Within r2SCAN, InMoSbO<sub>6</sub> (#102) is found to have an average on-site plus induced spin moment μ<sub>s</sub> per Mo of 2 μB.
Within r²SCAN+U, Ac<sub>3</sub>Al<sub>2</sub>VO<sub>9</sub> (#164) is found to have an average on-site plus induced spin moment μ<sub>s</sub> per V of 2 μB.
Hf<sub>2</sub>Cr<sub>3</sub>Ir (#194) was studied in r2SCAN, where its average on-site plus induced spin moment μ<sub>s</sub> per Cr equals 1.77 μB.
Mg<sub>4</sub>MnTe<sub>4</sub>Se (#82) was studied in r²SCAN+rVV10, where its average on-site plus induced spin moment μ<sub>s</sub> per Mn equals 5 μB.
BaSr<sub>2</sub>CrF<sub>8</sub> (#2) was studied in r²SCAN+U, where its average on-site plus induced spin moment μ<sub>s</sub> per Cr equals 4 μB.
Within r²SCAN+rVV10, GdHI2 (P63/mmc) is found to have an average on-site plus induced spin moment μ<sub>s</sub> per Gd of 7 μB.
GdSF (#129) was studied in r2SCAN, where its average on-site plus induced spin moment μ<sub>s</sub> per Gd equals 7 μB.
Within r2SCAN, MnTeO<sub>2</sub> (#166) is found to have an average on-site plus induced spin moment μ<sub>s</sub> per Mn of 4.65 μB.